Simulation summary

When the gas-phase reaction TiCl4(NH2Me) → TiCl4 + MeNH2 is calculated with a collision-limit estimate on PBE0-D3(BJ) (remark: not checked against measurements), the log10 of an upper bound on the high-pressure rate constant in s⁻¹ at 200 °C is 9.2, the log10 of an upper bound on the high-pressure rate constant in s⁻¹ at 300 °C is 10.7 and the log10 of an upper bound on the high-pressure rate constant in s⁻¹ at 400 °C is 11.7.
When the gas-phase reaction AsH2(NEtMe) → AsH2 + NEtMe is calculated with a collision-limit estimate on ωB97M(2)//PBE0-D3(BJ) (remark: not checked against measurements), the log10 of an upper bound on the high-pressure rate constant in s⁻¹ at 200 °C is -6.3, the log10 of an upper bound on the high-pressure rate constant in s⁻¹ at 300 °C is -2.0 and the log10 of an upper bound on the high-pressure rate constant in s⁻¹ at 400 °C is 1.1.
We ran a collision-limit estimate on r2SCAN-D4//PBE0-D3(BJ) on the gas-phase reaction SnMe3(acac) → SnMe2(acac) + Me (acac: acetylacetonato) (remark: not checked against measurements) and found that its log10 of an upper bound on the high-pressure rate constant in s⁻¹ at 200 °C is -9.1, its log10 of an upper bound on the high-pressure rate constant in s⁻¹ at 300 °C is -4.3 and its log10 of an upper bound on the high-pressure rate constant in s⁻¹ at 400 °C is -0.9.
We ran a collision-limit estimate on ωB97M(2)//PBE0-D3(BJ) on the gas-phase reaction Mo(NtBu)2F2 → Mo(NtBu)2F + F (remark: not checked against measurements) and found that its log10 of an upper bound on the high-pressure rate constant in s⁻¹ at 200 °C is -40.3, its log10 of an upper bound on the high-pressure rate constant in s⁻¹ at 300 °C is -30.1 and its log10 of an upper bound on the high-pressure rate constant in s⁻¹ at 400 °C is -23.0.